First-principles data

We ran DFT (r2SCAN) on a Ge dangling bond (backed by two Si and one Ge) with added H near the interface of SiO2 on relaxed Si0.75Ge0.25(001) (0.9 angstroms inside the Si$_{0.75}$Ge$_{0.25}$ from interface 1) (remark: one site in one model; a lower structure may be missing; the same calculation in HSE06 missed its lab check) and found that its binding energy of H relative to a free H atom (positive if bound), charge state 0 before and after binding is 3.30 eV, its hydrogen binding energy referenced to the free atom (Fermi energy at the Si$_{0.75}$Ge$_{0.25}$ valence-band maximum, positive if favourable) is 3.30 eV, its hydrogen binding energy referenced to the isolated atom (Fermi energy at the center of the Si$_{0.75}$Ge$_{0.25}$ bandgap, positive if favorable) is 3.23 eV and its E$_{bind}$(H) (isolated-atom reference, exothermic positive, E$_{F}$ = E$_{CBM}$ of Si$_{0.75}$Ge$_{0.25}$) is 2.89 eV.
We ran HISS on near-interface Mg_In plus H in an a-Al$_{2}$O$_{3}$/a-In$_{3}$GaZn$_{2}$O$_{8}$ stack (2.4 Å into the a-In$_{3}$GaZn$_{2}$O$_{8}$ from interface 1) (remark: one site in one model; includes a wider rearrangement of the stack; not checked against measurements) and found that its binding energy of H relative to a free H atom (positive if bound), charge state +1 before and after binding is 3.62 eV, its binding energy of H relative to a free H atom (positive if bound), Fermi level at the VBM of amorphous In$_{3}$GaZn$_{2}$O$_{8}$ is 5.99 eV and its H binding energy with E$_{F}$ at midgap of a-In$_{3}$GaZn$_{2}$O$_{8}$ (free-atom reference, positive = bound) is 4.40 eV.
When near-interface Ge_Ga plus H in an a-Al$_{2}$O$_{3}$/a-InGaZnO$_{4}$ stack (2.2 Å into the a-InGaZnO$_{4}$ from interface 1) is calculated with DFT (r2SCAN) (remark: one site in one model; not checked against measurements), the binding energy of H relative to a free H atom (positive if bound), Fermi level at the VBM of amorphous InGaZnO$_{4}$ is 4.71 eV, the H binding energy with E$_{F}$ at midgap of a-InGaZnO$_{4}$ (free-atom reference, positive = bound) is 3.96 eV and the energy gain on capture of a free H atom (positive if bound), Fermi level at the a-InGaZnO$_{4}$ conduction band minimum is 3.20 eV.
We ran hybrid DFT (HSE06) on an O vacancy with added H near the interface of amorphous SiO2 on amorphous InGaZnO4 (0.3 Å into the amorphous SiO2 from interface 1) (remark: one site in one model; a nearby site is lower; a lower state of another sort isn't counted; not checked against measurements) and found that its energy gain on capture of a free H atom (positive if bound), Fermi level at the a-InGaZnO$_{4}$ conduction band minimum is 3.45 eV.
When a near-interfacial C DB (three back bonds to Si) with added H in model 3 of a stack of SiO$_{2}$ on {0001}-oriented 4H-SiC (at a depth of 0.9 Å in 4H-SiC, measured from interface 2 between its C face (000$\bar{1}$) and SiO$_{2}$) is calculated with HISS (remark: one site in one model; a lower structure may be missing; the same calculation in HSE06 missed its lab check), the binding energy of H relative to a free H atom (positive if bound), charge state 0 before and after binding is 4.40 eV, the H binding energy E$_{b}$ (vs. free atom, positive = bound, E$_{F}$ at the 4H-SiC VBM) is 4.40 eV, the H binding energy E$_{b}$ (free-atom reference, positive if bound, E$_{F}$ at 4H-SiC midgap) is 4.40 eV and the binding energy with respect to free atomic hydrogen for a Fermi level at the 4H-SiC conduction-band edge (positive means favourable) is 2.94 eV.
We ran HISS on an N dangling bond (backed by three Ga) with added H near the interface of Al2SiO5 on GaN(0001) (distance from interface 2 1.2 Å, within GaN, (000$\bar{1}$) N-face in contact with Al$_{2}$SiO$_{5}$) (remark: one site in one model; a lower structure may be missing; not checked against measurements) and found that its binding energy of H relative to a free H atom (positive if bound), charge state 0 before and after binding is 4.87 eV, its hydrogen binding energy referenced to the free atom (Fermi energy at the GaN valence-band maximum, positive if favourable) is 4.87 eV, its hydrogen binding energy referenced to the isolated atom (Fermi energy at the center of the GaN bandgap, positive if favorable) is 4.66 eV and its E$_{bind}$(H) (isolated-atom reference, exothermic positive, E$_{F}$ = E$_{CBM}$ of GaN) is 2.63 eV.
When Al on Ga's site with added H near the interface of amorphous HfO2 on amorphous InGa3Zn2O8 (1.1 Å into the amorphous InGa3Zn2O8 from interface 1) is calculated with hybrid DFT (HSE06) (remark: one site in one model; not checked against measurements), the binding energy of H relative to a free H atom (positive if bound), Fermi level at the VBM of amorphous InGa$_{3}$Zn$_{2}$O$_{8}$ is 5.85 eV, the H binding energy with E$_{F}$ at midgap of a-InGa$_{3}$Zn$_{2}$O$_{8}$ (free-atom reference, positive = bound) is 4.42 eV and the energy gain on capture of a free H atom (positive if bound), Fermi level at the a-InGa$_{3}$Zn$_{2}$O$_{8}$ conduction band minimum is 2.99 eV.
We ran hybrid DFT (HSE06) on a near-interface B–H complex (B on the Si site) in SiO$_{2}$/Si(001) (Si side of interface 1, d = 3.7 Å) (remark: one site in one model; not checked against measurements) and found that its hydrogen binding energy referenced to the free atom for a Fermi level at the silicon valence band edge (positive when bound) is 2.38 eV, its binding energy relative to an isolated H atom with the Fermi level at Si midgap (positive = bound) is 1.82 eV and its binding energy relative to an isolated H atom with the Fermi level at the Si conduction band minimum (positive = bound) is 1.26 eV.
When a Si dangling-bond site (backing atoms Si, Si, O) with incorporated hydrogen in the vicinity of the interface of HfO$_{2}$ with (001)-oriented Si (top interface HfO$_{2}$/Si(001), no. 1, 0.5 Å on the Si side) is calculated with HISS (remark: one site in one model; a lower structure may be missing; the same calculation in HSE06 missed its lab check), the binding energy of H relative to a free H atom (positive if bound), charge state 0 before and after binding is 3.67 eV, the hydrogen binding energy referenced to the free atom for a Fermi level at the silicon valence band edge (positive when bound) is 3.25 eV, the binding energy relative to an isolated H atom with the Fermi level at Si midgap (positive = bound) is 3.67 eV and the binding energy relative to an isolated H atom with the Fermi level at the Si conduction band minimum (positive = bound) is 3.63 eV.
We ran DFT (r2SCAN) on missing O atom with H added, near the boundary of amorphous HfO$_{2}$ on amorphous InGaZn$_{4}$O$_{7}$ (1.0 Å into the a-HfO$_{2}$ from interface 1) (remark: one site in one model; the defect moves or rebonds away from this site; a lower structure may be missing; the passivant doesn't stay bonded at the defect; includes a wider rearrangement of the stack; its depth differs with its charge; not checked against measurements) and found that its binding energy of H relative to a free H atom (positive if bound), Fermi level at the VBM of amorphous InGaZn$_{4}$O$_{7}$ is 4.22 eV, its H binding energy with E$_{F}$ at midgap of a-InGaZn$_{4}$O$_{7}$ (free-atom reference, positive = bound) is 3.56 eV and its energy gain on capture of a free H atom (positive if bound), Fermi level at the a-InGaZn$_{4}$O$_{7}$ conduction band minimum is 2.90 eV.
We ran HISS on an As dangling bond (backed by one As, one Ga and one In) with added H near the interface of Al2O3 on As-terminated In0.5Ga0.5As(001) (In$_{0.5}$Ga$_{0.5}$As side of interface 2 with Al$_{2}$O$_{3}$ (lower In$_{0.5}$Ga$_{0.5}$As(001) face, As-terminated), distance 1.3 Å) (remark: one site in one model; a lower structure may be missing; not checked against measurements) and found that its binding energy of H relative to a free H atom (positive if bound), charge state 0 before and after binding is 3.05 eV, its hydrogen binding energy referenced to the isolated atom (Fermi energy at the center of the In$_{0.5}$Ga$_{0.5}$As bandgap, positive if favorable) is 2.59 eV and its E$_{bind}$(H) (isolated-atom reference, exothermic positive, E$_{F}$ = E$_{CBM}$ of In$_{0.5}$Ga$_{0.5}$As) is 2.17 eV.
When a Ge dangling bond (backed by two Si and one Ge) with added H near the interface of SiO2 on relaxed Si0.25Ge0.75(001) (0.9 angstroms inside the Si$_{0.25}$Ge$_{0.75}$ from interface 1) is calculated with HISS (remark: one site in one model; a lower structure may be missing; the same calculation in HSE06 missed its lab check), the binding energy of H relative to a free H atom (positive if bound), charge state 0 before and after binding is 3.32 eV, the hydrogen binding energy referenced to the free atom (Fermi energy at the Si$_{0.25}$Ge$_{0.75}$ valence-band maximum, positive if favourable) is 3.32 eV, the hydrogen binding energy referenced to the isolated atom (Fermi energy at the center of the Si$_{0.25}$Ge$_{0.75}$ bandgap, positive if favorable) is 3.26 eV and the E$_{bind}$(H) (isolated-atom reference, exothermic positive, E$_{F}$ = E$_{CBM}$ of Si$_{0.25}$Ge$_{0.75}$) is 2.71 eV.
We ran hybrid DFT (HSE06) on a Si dangling-bond site (backing atoms Si, Si, O) with incorporated hydrogen in the vicinity of the interface of Al$_{2}$O$_{3}$ with (001)-oriented Si (0.6 Å from the bottom Al$_{2}$O$_{3}$/Si(001) interface (interface 2), on the Si side) (remark: one site in one model; a lower structure may be missing; this method missed its lab check) and found that its binding energy of H relative to a free H atom (positive if bound), charge state 0 before and after binding is 3.49 eV, its hydrogen binding energy referenced to the free atom for a Fermi level at the silicon valence band edge (positive when bound) is 3.18 eV, its binding energy relative to an isolated H atom with the Fermi level at Si midgap (positive = bound) is 3.43 eV and its binding energy relative to an isolated H atom with the Fermi level at the Si conduction band minimum (positive = bound) is 2.87 eV.
We ran DFT (r2SCAN) on near-interface W_In after H addition in a stack of amorphous Al$_{2}$O$_{3}$ on (001)-oriented bixbyite In$_{2}$O$_{3}$ (site in bixbyite In$_{2}$O$_{3}$, depth 0.9 Å, origin at interface 1) (remark: one site in one model; the passivant doesn't stay bonded at the defect; its depth differs with its charge; not checked against measurements) and found that its binding energy of H relative to a free H atom (positive if bound), charge state +3 before and after binding is 2.62 eV, its binding energy of H relative to a free H atom (positive if bound), charge state +2 before and after binding is 1.62 eV, its hydrogen binding energy relative to the gas-phase atom (Fermi level at the valence-band maximum of In$_{2}$O$_{3}$ in the bixbyite structure, positive if favourable) is 4.41 eV, its E$_{bind}$(H) (isolated-atom reference, exothermic positive, E$_{F}$ at midgap of bixbyite In$_{2}$O$_{3}$) is 3.57 eV and its energy released on binding a free H atom with the Fermi level at the bottom of the conduction band of bixbyite In$_{2}$O$_{3}$ is 2.74 eV.
We ran hybrid DFT (HSE06) on near-interface Sn_Zn plus H in an a-Al$_{2}$O$_{3}$/a-InGaZn$_{4}$O$_{7}$ stack (6.8 Å into the a-InGaZn$_{4}$O$_{7}$ from interface 1) (remark: one site in one model; not checked against measurements) and found that its binding energy of H relative to a free H atom (positive if bound), charge state +2 before and after binding is 1.69 eV, its binding energy of H relative to a free H atom (positive if bound), Fermi level at the VBM of amorphous InGaZn$_{4}$O$_{7}$ is 4.73 eV, its H binding energy with E$_{F}$ at midgap of a-InGaZn$_{4}$O$_{7}$ (free-atom reference, positive = bound) is 3.49 eV and its energy gain on capture of a free H atom (positive if bound), Fermi level at the a-InGaZn$_{4}$O$_{7}$ conduction band minimum is 2.42 eV.
We ran HISS on a Ge dangling bond (backed by two Si and one Ge) with added H near the interface of SiO2 on relaxed Si0.5Ge0.5(001) (1.4 angstroms inside the Si$_{0.5}$Ge$_{0.5}$ from interface 1) (remark: one site in one model; a lower structure may be missing; the same calculation in HSE06 missed its lab check) and found that its binding energy of H relative to a free H atom (positive if bound), charge state 0 before and after binding is 3.14 eV, its hydrogen binding energy referenced to the free atom (Fermi energy at the Si$_{0.5}$Ge$_{0.5}$ valence-band maximum, positive if favourable) is 3.01 eV, its hydrogen binding energy referenced to the isolated atom (Fermi energy at the center of the Si$_{0.5}$Ge$_{0.5}$ bandgap, positive if favorable) is 3.14 eV and its E$_{bind}$(H) (isolated-atom reference, exothermic positive, E$_{F}$ = E$_{CBM}$ of Si$_{0.5}$Ge$_{0.5}$) is 2.85 eV.